Calculated properties

Ba₃SbO (space group Pm3̄m) was studied in r2SCAN+rVV10, where its ε_2^inter(0.5 eV) equals 18, its ε_2^inter(0.75 eV) equals 14, its ε_2^inter(1 eV) equals 5.9, its ε_2^inter(1.25 eV) equals 1.7, its ε_2^inter(1.5 eV) equals 1.9 and its ε_2^inter(2 eV) equals 1.0.